Simulation summary

[DFT (r2SCAN)] an O vacancy in amorphous InGaZnO4 (cooled at 3 K/ps), Fermi level at the conduction band minimum, against ½O2 (remark: a learned potential made the glass; not checked against measurements): standard deviation of the formation energy over sites, charge state +2 = 0.78 eV